DFT results

Task: estimate the r²SCAN+rVV10 result for Fe5Ir3 (No. 123) (partner: Al(001)).
Answer: DFT (r2SCAN+rVV10) work of adhesion to the aluminum (001) surface 4.61 J m-2

Q: What does r²SCAN+rVV10 give for Ag3Al (No. 221) (partner: Al(001), face: (1 0 0))?
A: The DFT (r2SCAN+rVV10) work of adhesion to the aluminum (001) surface is 2.53 J m-2 and the r2SCAN+rVV10 wetting ratio with Al(001) is 1.03.